Formula & Space group & System & Theory & Remark & Result \\
\hline
Mg2SnSiAs4 & C2 & - & DFT (PBE) & - & directionally averaged hole effective mass (harmonic mean) 0.179 m₀ \\
NaTl$_3$Li$_4$S$_4$ & P$\bar{4}$3m & - & DFT-LDA & - & directionally averaged hole effective mass (harmonic mean) 0.657 m₀ \\
M'-LuTaO4 & P2/c & +1.5% uniaxial strain along [010], other dimensions held & r2SCAN meta-GGA & - & directionally averaged hole effective mass (harmonic mean) 1.855 m₀; energy relative to the unstrained structure 0.838 meV per atom; σ (uniaxial, tension positive) 1.853 GPa \\
LaSb5O12 & R-3m & - & r2SCAN meta-GGA & doubtful & directionally averaged hole effective mass (harmonic mean) 1.536 m₀ \\
La2NBr3 & Ibam & at 3 GPa & WC & - & directionally averaged hole effective mass (harmonic mean) 0.721 m₀ \\
PbSrTi$_2$O$_6$ & P4/mmm & - & revPBE & - & directionally averaged hole effective mass (harmonic mean) 0.520 m₀ \\
ordered Ba$_{0.5}$Ca$_{0.5}$Hf$_{0.5}$Zr$_{0.5}$O$_3$ & I$\bar{4}$ & - & r2SCAN meta-GGA & doubtful & directionally averaged hole effective mass (harmonic mean) 1.370 m₀ \\
ordered InGa$_{0.5}$Al$_{0.5}$O$_3$ & Cm & - & r2SCAN meta-GGA & doubtful & directionally averaged hole effective mass (harmonic mean) 3.474 m₀ \\
ordered In$_{0.5}$Al$_{0.5}$As$_{0.25}$Sb$_{0.75}$ & Pmm2 & - & DFT (PBEsol) & - & directionally averaged hole effective mass (harmonic mean) 0.072 m₀; Hill shear modulus 25.56 GPa; modulus of elasticity (Hill average) 65.75 GPa; ν (Hill average) 0.286; hardness (Vickers, empirical estimate) 3.860 GPa \\
wurtzite BAs & P63mc & - & GFN1-xTB (tight binding) & - & directionally averaged hole effective mass (harmonic mean) 0.263 m₀ \\
CsRbSiBrI$_5$ & Imm2 & (001)-plane biaxial strain: +2.4% & DFT (PBE) & doubtful & directionally averaged hole effective mass (harmonic mean) 0.947 m₀ \\
Y$_5$InN$_6$ & C2/m & - & DFT (PBE) & - & directionally averaged hole effective mass (harmonic mean) 0.516 m₀ \\
wurtzite-derived zinc silicon nitride & - & +1% uniaxial strain parallel to [100] & DFT (PBE) & - & directionally averaged hole effective mass (harmonic mean) 1.166 m₀; energy relative to the unstrained structure 0.851 meV per atom; σ (uniaxial, tension positive) 3.029 GPa \\
Mg$_3$HfSn$_2$O$_9$ & P4/mmm & - & DFT (PBEsol) & - & directionally averaged hole effective mass (harmonic mean) 1.633 m₀ \\
Nb$_2$Mo$_2$O$_{11}$ & R$\bar{3}$m & - & DFT-LDA & doubtful & directionally averaged hole effective mass (harmonic mean) 2.270 m₀ \\
Zr3Si3N8 & R3 & - & revPBE & - & directionally averaged hole effective mass (harmonic mean) 1.475 m₀ \\
MgZnSe2 & Cm & - & PBE+D3 & - & directionally averaged hole effective mass (harmonic mean) 0.356 m₀ \\
ordered Al$_{0.5}$In$_{0.5}$GaO$_3$ & P$\bar{3}$m1 & (0001)-plane biaxial strain: -1% & PBEsol+D3 & doubtful & directionally averaged hole effective mass (harmonic mean) 1.607 m₀ \\
BaSrTi2O6 & Pm & +2.4% biaxial strain in the (001) plane & r2SCAN meta-GGA & doubtful & directionally averaged hole effective mass (harmonic mean) 1.264 m₀ \\
ordered Ga$_{0.5}$Al$_{0.5}$Sb & Cm & - & r2SCAN meta-GGA & - & directionally averaged hole effective mass (harmonic mean) 0.132 m₀ \\
ordered Cd$_{0.5}$Zn$_{0.5}$WO$_4$ & P2 & +1.5% uniaxial strain parallel to [010] & DFT-LDA & - & directionally averaged hole effective mass (harmonic mean) 1.019 m₀; energy relative to the unstrained structure 0.867 meV per atom; σ (uniaxial, tension positive) 1.740 GPa \\
Li$_3$Ag$_3$Cl$_5$Br & P3m1 & - & DFT-LDA & - & directionally averaged hole effective mass (harmonic mean) 0.829 m₀ \\
LuH$_3$O$_3$ & P6$_3$ & (11$\bar{2}$0)-plane biaxial strain: -1.5% & DFT (PBEsol) & - & directionally averaged hole effective mass (harmonic mean) 1.072 m₀; energy relative to the unstrained structure 2.043 meV per atom; avg. in-plane stress (+ = tension) -2.319 GPa \\
CsCNSe & Pnma & - & PBE+D3(BJ) & doubtful & directionally averaged hole effective mass (harmonic mean) 2.449 m₀ \\